Calculated properties

Within PBE+D3(BJ), a sheet of HfSSe in P3m1 (2 layers) is found to have an E_vac − E_CBM of 5.0 eV.
the monoclinic Ga₄P₂AsSb(010) surface in #8 (10.0 Å thick) was studied in GGA-PBEsol, where its calculated E_gap equals 0.7 eV.
Within r²SCAN, the rhombohedral Ti₄C₃N(112̄0) surface in #166 (6.1 Å thick) is found to have a density of electronic states g(E) within roughly 0.2 eV on either side of the Fermi level of 0.452 states/eV per atom.
Sb substituting for Sn (next to 2 S and 4 Se) in a sheet of Sn₂GeSSe₅ (1 out of 6) was studied in r2SCAN+rVV10, where its largest single-site spin moment (m_max) equals 0.091 μ_B.
A neutral Mg antisite on the Zn site in tetragonal MgCd₂ZnTe₄ in #82 (32 atoms/cell) was studied in GGA-PBE, where its average outward displacement of the defect's nearest neighbors equals 0.100 Å and its largest displacement magnitude among host-lattice atoms equals 0.102 Å.
Within GGA-PBE, the (10-10) surface of NiAs-type RhBi in P63/mmc (14.5 Å film) is found to have a surface energy γ of 0.7 J m⁻².
rhombohedral AgBiO₂ in #166 was studied in HSE, where its calculated E_gap equals 1.9 eV.
Within PW91, the WC-type TaN(112̄0) surface (7.3 Å thick) is found to have a work function of 4.0 eV. When TaN (phase not stated) is measured, the work function is 4.3 eV (film, approximate, gate metal).
the tetragonal FeCoPd(100) surface in #107 (7.2 Å thick) was studied in GGA-PBE, where its magnetic moment per atom equals 1.7 μB/atom.
W substituting for Ta (site 3 of 3) in Ta5VC6 in P-3m1 (6.67% W) was studied in GGA-PBE, where its density of electronic states g(E) within roughly 0.4 eV on either side of the Fermi level equals 0.379 states/eV per atom.
the monoclinic WMoSi₄(100) surface in #12 (15.6 Å thick) was studied in GGA-PBEsol, where its work function equals 4.5 eV.
Within PBE+D3(BJ), a neutral vacancy on the W sublattice in trigonal NbWS₃Se in #156 (24 atoms/cell) is found to have a density of electronic states g(E) within roughly 0.4 eV on either side of the Fermi level of 0.631 states/eV per atom.
A freestanding sheet of orthorhombic Sb₂Se₃ in #62 (layer count 1) was studied in PBE0@PBE, where its calculated E_gap equals 2.0 eV. Experimentally, bulk Sb2Se3 (Pnma) has a band gap of 1.2 eV (300 K).
orthorhombic Ti₃CN₂ in #71 was studied in r²SCAN (remark: doubtful: it includes the strain energy of another functional's geometry), where its formation energy per atom equals -1.7 eV per atom.
Within GGA-PBEsol, the tetragonal Mn₂Sb(100) surface in #129 (3.9 Å thick) (remark: not the ground state) is found to have a surface energy γ of 1.3 J m⁻².
The (110) surface of Li2SiO3 in Cmc21 (9.2 Å film) was studied in HSE06@PBE, where its calculated E_gap equals 6.2 eV.
Within revPBE, monoclinic Li₂ScAg₂ in #12 is found to have a density of electronic states g(E) within roughly 0.2 eV on either side of the Fermi level of 0.452 states/eV per atom.
Within PBE+rVV10L, tetragonal La₂Y₂ScAl₃O₁₂ in #81 is found to have an effective mass of electrons of 0.72 m_e.
Within TPSS, monoclinic Al₆P₃Sb₂As in #6 (remark: doubtful: it includes the strain energy of another functional's geometry) is found to have an energy of mixing ΔE_mix (reference states: Al₂PAs and Al₂PSb, both in space group Pm) of 15.47 meV per atom.
A neutral vacancy on the O sublattice (next to 4 Mg and 2 Zn) in monoclinic Mg₅Zn₂O₇ in #12 (42 atoms/cell) was studied in GGA-PBE, where its calculated largest eigenvalue gap in the neighborhood of the Fermi level equals 2.475 eV and its calculated E_LUMO − E_HOMO equals 2.475 eV.
The (010) surface of SnGeO4 in Cmmm (9.8 Å film) was studied in GGA-PBEsol, where its average nearest-neighbour interatomic distance equals 1.937 Å, its film thickness measured between the outermost atomic centers equals 9.039 Å and its shortest interatomic distance d_min equals 1.859 Å.
the tetragonal BaMnAu₂(110) surface in #123 (4.9 Å thick) was studied in GGA-PBEsol, where its magnetic moment per atom equals 1.2 μB/atom.
tetragonal VNbO₄ in #113 was studied in SevenNet-l3i5 (machine-learned potential), where its B_0 equals 205 GPa.
cubic RbKZn₂F₆ in #225 was studied in HSE (remark: doubtful: it includes the strain energy of another functional's geometry), where its energy of mixing ΔE_mix (reference states: KZnF₃ and RbZnF₃, both in space group Pm3̄m) equals 1.376 meV per atom.